hydroxylated α-Al2O3 (0001) facet with bridge-bonded OH at a surface concentration of 15.3/nm², Al atom (in CH3AlCl; bonded to C and Cl, and to 3 O of the surface) of the adsorbed product of the step O-H* + AlMe2Cl → O-AlMeCl* + CH4, θ = 0.73 nm⁻² by PBEsol ΔSCF on r2SCAN+rVV10 geometries (remark: its lab check passed, but had no case like this; its calibration, in a metal, may not carry over; the product may have lower forms) => Al 2p3/2 binding energy (referenced to the vacuum level of the adsorbate-free surface, calibrated to one measured line) 77.62 eV